Computed values

crystal & system & functional & d(Si–O) for the bond to the leaving group [angstrom] \\
\hline
reaction intermediate for Si–O bond cleavage by F⁻ in Si(OH)₂F-OSiH₃ (SiO₂ cluster model) in aqueous solution & 6 further explicit waters, etchant at 1 mol/L, associative path; at this point: adduct & B3LYP-D4/C-PCM & 1.670 \\
intermediate in the aqueous cleavage of the Si-O bond of Si(OH)-O at a corner of the cage Si4O6, whose other corners bear H (a cluster model of SiO2) by water (helped by H3PO4) & 3 further explicit waters, etchant at 1 mol/L, associative path; at this point: adduct & B3LYP-D4/C-PCM & 1.697 \\
the first intermediate in the aqueous cleavage of the Si-O bond of Si(OH)F2-OSi(OH)3 (a cluster model of SiO2) by F⁻ with NH4⁺ & 3 further explicit waters, etchant at 1 mol/L, its parts already together, associative path; at this point: adduct & B3LYP-D4/C-PCM & 1.649 \\
intermediate 2 for H₃O⁺-promoted hydrolysis of the Si–O bond of Si(OH)₃–OSi(OH)₂F, a cluster model of SiO₂, in water & 3 further explicit waters, etchant at 1 mol/L, associative path; at this point: adduct & B3LYP-D4/C-PCM & 1.931 \\